DFT results

| formula | space group | system | experiment | theory | remark | result |
|---|---|---|---|---|---|---|
| Ba10Ge7O3 | P-6m2 | - | - | r2SCAN, for the best-conducting or the mean polarisation | above a zero of ε1 at 0.63 eV that is too damped to count | lowest plasmon energy (best-conducting or mean polarization) 8.99 eV |
| Rb2PtAs2 | Cmcm | - | - | r2SCAN+rVV10 | - | average volume per atom 28.9 Å3/atom |
| HfTiSnO6 | P21/c | temperature: 300 | - | DFT-r2SCAN | - | κ_L along the highest-κ direction at 300 K (r2SCAN, BTE) 5.94 W/m-K; r2SCAN-BTE orientationally averaged lattice thermal conductivity at 300 K in the isotopically pure limit 5.39 W/m-K; four-phonon (4ph) share of scattering among the phonons responsible for heat transport at 300 K from the Peierls–Boltzmann equation in r2SCAN 3.0 %; MFP below which phonons contribute 50% of κ_lat at 300 K (r²SCAN, BTE) 65.6 nm; phononic thermal conductivity κ_ph parallel to the crystallographic a axis at 300 K from the BTE at the r2SCAN level 4.32 W/m-K; lattice contribution to the thermal conductivity along b at 300 K (Boltzmann transport, r2SCAN meta-GGA) 5.84 W/m-K |
| TbAl2Ge2 | P-3m1 | - | - | DFT-r2SCAN | 4f moments left out | net magnetic moment μ 0.00 μ_B/atom |
| Co3Be3SiB2 | P-62m | - | - | DFT-PBEsol | - | ΔH_f -0.25 eV atom⁻¹ |
| Lu2O2(O2) | C2/m | temperature: 300 | - | DFT-HSE06 | - | lattice thermal conductivity along the c axis at 300 K (BTE, HSE06) 16.66 W/m-K |
| Hf3Be4C5 | R-3m | - | - | DFT-r2SCAN | - | ΔH_f -0.64 eV atom⁻¹ |
| Ca3Tm12H4O12F14 | P-3m1 | - | - | DFT-r2SCAN | - | mass density 7.74 g cm⁻³; decomposition energy (negative if stable) 35 meV per atom |
| FeN4 | P-1 | - | - | phonons alone in r2SCAN, at 300 K | - | r2SCAN electron mean free path at 300 K 14.1 nm |
| YSb2O4Cl | P4212 | - | - | DFT-r2SCAN | - | bulk elastic modulus 58 GPa |
| (111)-oriented LiMgPt6 surface | Fm-3m | - | - | DFT-r2SCAN | - | γ_surf 1.55 J m⁻² |
| orthopyroxene ZnSiO3 | - | - | - | DFT-r2SCAN | without LO-TO splitting | maximum zone-center phonon frequency (no LO-TO splitting) 1114 1/cm |
| rhombohedral BaTiO3 | - | - | BaTiO3 (P4mm): density 5800 kg/m³ (literature input to plate model) | DFT-r2SCAN | - | mass density 5.94 g cm⁻³; decomposition energy (negative if stable) -40 meV per atom; cohesive energy E_c 6.44 eV atom⁻¹ |
| Sc2S3 | Immm | - | Sc2S3 (Fddd): band gap 2.8 eV | DFT-r2SCAN | - | calculated bandgap 1.43 eV |
| Ag4Sn | P21/m | - | Ag4Sn (Mg type (hP2), P63/mmc): density 10 g/cm³ | r2SCAN+rVV10 | - | mass density 10.09 g cm⁻³; decomposition energy (negative if stable) 1 meV per atom; cohesive energy E_c 3.23 eV atom⁻¹; DOS at the Fermi level 0.25 per eV per atom |
| La2O2Te3I2 | P-3m1 | - | - | r2SCAN+rVV10 | - | ΔH_f -1.94 eV atom⁻¹ |
| Fe2HfGe | Fm-3m | - | - | r2SCAN+rVV10 | - | shear modulus 129 GPa; tensile modulus 323 GPa |
| SiO2 | Cc | (100) surface | SiO2 (phase not stated): mean surface energy 0.287 J/m² (surface free energy in vacuo) | DFT-r2SCAN | - | γ_surf 1.86 J m⁻² |
| Ag2Be5S6 | P-4m2 | - | - | DFT-HSE06 | - | calculated smallest direct gap 2.50 eV; mass density 3.85 g cm⁻³ |
| Os2TiAl | P63/mmc | - | - | DFT-r2SCAN | - | ΔH_f -0.29 eV atom⁻¹ |
| Li2NiGeO4 | P2/c | - | - | DFT-r2SCAN | - | shear modulus 88 GPa; tensile modulus 217 GPa |
| ZnCoS2 | P-4m2 | - | - | Boltzmann equation in r2SCAN+rVV10 | - | off-diagonal share of the lattice thermal conductivity at 300 K from r2SCAN Boltzmann transport 0.66 %; r2SCAN Boltzmann-equation mean phonon linewidth relative to frequency at 300 K 1.10 % |
| Cu2CdSiTeSe3 | Cm | - | - | r2SCAN+rVV10 with independent particles and HSE06's gap | - | spread in the absorption edge across light polarizations 0.11 eV; ion-clamped dielectric constant within the independent-particle approximation (IPA) 8.14; photovoltaic efficiency limit for an absorber thickness of 500 nm 30.3 %; optical absorption coefficient α at 589 nm 5.29 per μm |
| Bi3S4Cl | R3m | - | - | r2SCAN, of the electrons alone, at long wavelengths | - | birefringence magnitude 1.015; optical refractive index 2.939 |
| SrNiO3 | R32 | temperature: 600, bands: hse06, doping: 19 | - | Boltzmann transport at a constant relaxation time (r2SCAN's bands fitted to HSE06's, with spin-orbit coupling) | - | thermoelectric power from the band structure alone for 10¹⁹ holes/cm³ at 600 K 656 μV K⁻¹; conductivity effective mass m*_c for 10¹⁹ cm⁻³ p-type doping at 600 K 4.94 m0; N_v*K* for 10¹⁹ holes/cm³ at T = 600 K 2.1; p-type power factor maximised over carrier concentration at 600 K for a 10 fs scattering time 38.0 μW/(cm K²); peak thermoelectric power factor (PF) for holes along the most favourable axis at 600 K with a constant relaxation time of 10 fs 48.2 μW/(cm K²); p-type power factor anisotropy at 600 K (best-axis peak over worst-axis value at the same doping) 2.7 |
| MnFeCoNiB4 | Pmm2 | - | - | DFT-r2SCAN | - | calculated bandgap 0.00 eV |
| Ca2CrRe2O12 | Pba2 | - | - | DFT-r2SCAN | - | net magnetic moment μ 0.00 μ_B/atom |
| Li2CdZnIn2As2P2 | Fmm2 | - | - | DFT-r2SCAN | - | mass density 4.88 g cm⁻³; cohesive energy E_c 2.76 eV atom⁻¹ |
| BaCd17Pb | R3m | - | - | anisotropic Eliashberg theory in r2SCAN | - | superconducting transition temperature from anisotropic Eliashberg theory with the r2SCAN functional 2.3 K |
| Sn2IrO6 | P42/mnm | - | - | DFT-r2SCAN | - | average volume per atom 11.7 Å3/atom |
| MnNbO4 | P-1 | - | MnNbO4 (rutile, P42/mnm): density 5.02 g/cm³ (293 K, pycnometry) | r2SCAN+U | - | mass density 5.29 g cm⁻³; decomposition energy (negative if stable) 4 meV per atom |
| ZnAlAsS | R3m | temperature: 300 | - | Boltzmann equation in PET-MAD, on a structure that the potential relaxed and DFT didn't | - | relative weight of the Wigner coherence term in κ_lat at 300 K (BTE with an ML interatomic potential) 0.54 %; relative contribution of four-phonon processes to the scattering of heat-carrying modes at 300 K, from the Boltzmann transport equation with a machine-learned potential 11.3 %; mean free path above which phonons carry half of the heat at 300 K (Boltzmann transport, machine-learned potential) 151.0 nm; a-axis lattice thermal conductivity at 300 K (BTE, machine-learned potential) 18.39 W/m-K; κ_ph,b (300 K, MLIP + BTE) 18.39 W/m-K; c-axis κ_lat at 300 K from Boltzmann transport with a machine-learned force field 19.08 W/m-K |